First-principles data

According to PBEsol, Hf₃C₂O in C2/m has a ΔH_f of -1.65 eV per atom.

At the PBEsol level, substitutional Nb on the vanadium site (Nb_V) in Ti₃VC₂P₂ in P3m1 (1 in 4) shows an energy of substitution of -0.09 eV.

According to optB88-vdW, the (10-10) surface plane of Mo₃Co₃Al₂ in R32 (6.0 Å film) has a density of states within about 0.2 eV of the Fermi energy of 1.173 states/eV per atom.

At the PBEsol+D3 level, ordered Sn₀.₅Ge₀.₅Te₁.₅S₀.₅ in P1 shows a calculated VBM–CBM gap of 0.00 eV.